FeCo3Pd in P-1 (ordering with P-1 symmetry, 75% of pairs unlike) was studied in HSE12, where its density of states within about 0.4 eV of the Fermi level equals 0.255 states/eV per atom, its spin polarisation near the Fermi level equals -25.50 % and its largest spin moment on one atom equals 3.337 μB.
Within r2SCAN+rVV10, orthorhombic GeSe (-3% equibiaxial strain in (001)) is found to have a longest distance from Se to its first shell of neighbours of 2.563 Å and a strain normal to the (001) plane of 3.904 %.
Within r2SCAN, C16H28CuN2O2 in C2/c (remark: doubtful) is found to have a hole mass (harmonic mean over directions) of 6.005 m_e.
NbMoRu2Co2 in Cm (-0.5% equibiaxial strain in (001)) was studied in r2SCAN, where its lattice constant a equals 5.366 Å, its lattice constant b equals 8.482 Å, its lattice constant c equals 7.143 Å, its density equals 10.59 g/cm³, its mean distance to the nearest neighbour equals 2.561 Å and its shortest distance from Nb to its first shell of neighbours equals 2.550 Å.